First-principles data

DD-RSH-CAM with spin-orbit coupling run on Cd2SnS4 [I-42m] finished: calculated band gap = 3.29 eV
HSE06+D3 run on AlAsO3 [R-3] finished: calculated band gap = 5.09 eV
DD-r²SCANH run on BeNi7C32O32 [R3] finished: calculated band gap = 3.89 eV
r²SCAN+rVV10 run on CaCuIn3 [Pnma] finished: calculated band gap = 0.00 eV